Compound; Space group; Case; Theory; Remark; Result
Hf adatom on Ru(101̄0); -; -; transition-state theory on PBEsol; "the same calculation in r2SCAN+rVV10 missed its lab check on barriers; the search for paths was incomplete; only a scale, as the barrier is under 3 kT"; "adatom hop rate per path along the easy diffusion direction at 25 °C 1e+11 s⁻¹; adatom hop rate per path along the easy diffusion direction at 100 °C 1.8e+11 s⁻¹; adatom hop rate per path along the easy diffusion direction at 250 °C 3.4e+11 s⁻¹; adatom hop rate per path along the easy diffusion direction at 400 °C 4.8e+11 s⁻¹"
bare NiAl(110); -; "C atom (bonded to H, 2 C and Mg; one of 5 alike) of adsorbed MgCp2 (with a ligand detached from its metal), coverage 1.08 per nm²"; r²SCAN ΔSCF on r²SCAN+rVV10 geometries; "its lab check passed, but had no case like this; partly dissociated, with a bond stretched by over 18%"; C 1s BE (vs. EF, one-point calibration to experiment) 284.20 eV
adsorbate-free RuAl(110); -; ordered monolayer of the carboxylic acid C7H5F9O2 (R-COOH → RCOO* + ½ H2, R = 1H,1H,2H,2H-perfluorohexyl); rev-vdW-DF2; "not checked against measurements; r2SCAN+rVV10's magnetism here may be an artefact; a small difference, which magnifies errors"; "energy change per molecule added on taking the packing density from 2.28 to 2.66 per nm² (negative if energy is released) -1.0 eV; energy change per molecule added on taking the packing density from 2.66 to 3.19 per nm² (negative if energy is released) -2.2 eV"
W; Pm-3n; C migration by the interstitial mechanism, under 1 bar each of CH4 and H2, as if the solution stayed dilute and no compound formed; r²SCAN+rVV10 + harmonic transition-state theory on rescaled r²SCAN geometries and vibrations; the same calculation in r2SCAN missed its lab check on diffusivities; "base-10 logarithm of the permeability in atoms per meter per second at 100 °C -20.4; base-10 logarithm of the permeability in atoms per meter per second at 400 °C 1.1; base-10 logarithm of the permeability in atoms per meter per second at 800 °C 11.4"
monoclinic HfO₂(010) sandwiched between TiN(001) electrodes; -; "added O atom (bonded to 2 Hf at 1.93 to 1.97 Å with an angle of 111°; 4.1 Å into the monoclinic HfO2(010) from the electrode's outer plane) at interstitial O (4.1 Å into the monoclinic HfO2(010) from the electrode's outer plane) in a stack"; PBEsol ΔSCF on r²SCAN geometries; "atoms' shifts narrowly missed their lab check; one small model of the interface; the stack has a lower, rebuilt form; includes a wider rearrangement of the stack; atoms move off their sites; the shift's zero is unsure by a few tenths of an eV"; "O 1s XPS chemical shift relative to the average binding energy 3–5.5 Å from the metal electrode in defect-free monoclinic HfO₂(010) -1.25 eV; frozen-orbital (initial-state) contribution to the O 1s BE shift relative to the mean line of defect-free monoclinic HfO₂(010) at 3–5.5 Å from the metal -1.22 eV; O 1s final-state shift relative to the mean line of defect-free monoclinic HfO₂(010) between 3 and 5.5 Å from the metal -0.03 eV"
copper; No. 225; ordered Pb-for-Cu substitution (1 per 16 Cu sites), neutral Cu15Pb cell of symmetry Im-3m, in tension along [110], other stresses relaxed; r2SCAN; -; lateral strain normal to both the tensile axis and [001] at 10% elongation 3.2 %
α-cristobalite SiO₂(101) surface with 4.9 single silanol groups per nm²; -; "band of the antisymmetric C-H stretch of CH3 bonded to N (the lower in wavenumber of 2 such; 3 modes per cell) at the reacting site after the step Zn-O-H* + Hf(NMe2)4 → Zn-O-Hf(NMe2)3* + HNMe2 (earlier: ZnMe2 binds at O-H and loses Me as CH4, then H2O replaces the grafted group's Me with OH, releasing CH4), 1.6 nm² cell"; rev-vdW-DF2; "such values missed their lab check in r2SCAN+rVV10; the product may have lower forms"; intensity-weighted centroid of the harmonic frequencies 2891 cm^-1
NO adlayer/Al-terminated D0₂₃-ZrAl₃(110); -; 1.47 nm² cell; rev-vdW-DF2; at best metastable in rev-vdW-DF2; "Φ at 0.7 adsorbates per nm² 4.23 eV; mean Bader partial charge summed over each adsorbate, at 0.7 adsorbates per square nanometer -2.33 e; Φ at 2.7 adsorbates per nm² 4.29 eV; mean Bader partial charge summed over each adsorbate, at 2.7 adsorbates per square nanometer -2.35 e"